First-principles data

## Hf2 Pd1 Ru1 (space group Fm-3m, No. 225)
DFT-r2SCAN results
ε_2^inter(0.5 eV): 39
ε_2^inter(0.75 eV): 44
ε_2^inter(1 eV): 44
ε_2^inter(1.25 eV): 22
ε_2^inter(1.5 eV): 20
ε_2^inter(2 eV): 8.2